First-principles data

Formula; System; Functional; Remark; Result
wurtzite ZnO with Be on 25% of the cation sites; stress-free, one quasi-random Zn36Be12O48 cell, single domain; LDA; the same calculation in r2SCAN+rVV10 missed its lab check; "d31 -4.0 pm/V; d15 -8.8 pm/V"
polar orthorhombic (Pca2_1) HfO2, Al on 6.25% of cation sites, Sc on 6.25% of cation sites, compensating O vacancies on 3.12% of O sites; no applied stress, random alloy modelled by one Hf28Al2Sc2O62 SQS, single-domain, axis convention: 1 the longest axis, 3 parallel to P on the fluorite-referenced branch; PBEsol; "not checked against measurements; uncertain, as one strain is very soft"; "d31 12.3 pm/V; d32 -17.4 pm/V; d15 -8.9 pm/V; d24 68.1 pm/V"